First-principles data

Pb1 Tl1 (R-3m) by r2SCAN meta-GGA => shear modulus 8 GPa, Young's modulus 23 GPa
TbCr6Ge6 (Amm2) by r2SCAN meta-GGA => shear modulus 79 GPa, Young's modulus 179 GPa
Cd6 La2 Sn3 (10-10) surface (P-62m) by r2SCAN meta-GGA => surface energy 0.8 J/m2
Cu(IO3)2 (P21) by r²SCAN+U => free path beyond which half of the heat is carried at 300 K by the Boltzmann equation in r2SCAN+U 15.3 nm, share of the heat-carrying phonons' scattering that is by four-phonon collisions at 300 K by the Boltzmann equation in r2SCAN+U 13.0 %, share of the lattice thermal conductivity in r2SCAN+U at 300 K that is left in grains of 50 nm 75 %